DFT results

Formula & Symmetry & Functional & Result \\
\hline
AlBN$_2$ & Cm & DFT-PBEsol & largest normal-mode wavenumber at the simulation cell's Brillouin-zone center 974.7 cm^-1 \\
In4P3N & P-43m & PET-OMAD-S (machine-learned potential) & largest normal-mode wavenumber at the simulation cell's Brillouin-zone center 437.0 cm^-1; energy relative to the composition-weighted average of InP and InN in their F-43m forms 83.66 meV/atom \\
Cu$_2$In$_2$HfSnO$_8$ & Imm2 & MACE-MPA-0 (machine-learned potential) & largest normal-mode wavenumber at the simulation cell's Brillouin-zone center 670.6 cm^-1 \\
BaSrZr$_2$O$_6$ & R3m & DFT-PBEsol & largest normal-mode wavenumber at the simulation cell's Brillouin-zone center 818.0 cm^-1 \\
Al3GaO6 & R3 & MACE-MPA-0 (machine-learned potential) & largest normal-mode wavenumber at the simulation cell's Brillouin-zone center 707.7 cm^-1 \\
Li$_2$Ga$_2$Se$_3$S & Cm & DFT-PBEsol & largest normal-mode wavenumber at the simulation cell's Brillouin-zone center 460.7 cm^-1; energy relative to the composition-weighted average of LiGaS$_2$ and LiGaSe$_2$ in their R3m forms 27.39 meV/atom \\
Li2Zn2AsP & P-4m2 & DFT-PBE & largest normal-mode wavenumber at the simulation cell's Brillouin-zone center 376.8 cm^-1; energy relative to the composition-weighted average of LiZnP and LiZnAs in their F-43m forms 5.321 meV/atom \\
CsNaK2Cl4 & Amm2 & PET-MAD-S 1.6 (machine-learned potential) & largest normal-mode wavenumber at the simulation cell's Brillouin-zone center 229.9 cm^-1 \\